Within DFT (PBEsol), C15 HfFe2 in Fd-3m is found to have a net spin moment of 1.02 Bohr magnetons per atom. Experimentally, HfFe2 (Fd-3m) has a saturation moment per atom of 0.973 μB (MgCu2 type).
Within rev-vdW-DF2, trigonal TaPt₃Se₆Te₂ in P3m1 is found to have a computed energy band gap of 0.00 eV.
Within r2SCAN meta-GGA, trigonal Zn₂Hg₂SSe₃ in P3m1 ((0001) plane strained biaxially by +2.4%, remaining dimensions unchanged) is found to have a computed min. direct gap of 0.218 eV.
BaSrO4 in C2/m (at 16 GPa) was studied in sX-LDA, where its energy at which optical absorption first reaches 10 per micrometre equals 7.978 eV, its reflectance (589 nm) equals 9.904 %, its n(589 nm) equals 1.918, its imaginary part of the refractive index at 589 nm equals 0.000, its n(193 nm) equals 2.132 and its imaginary part of the refractive index at 193 nm equals 0.043.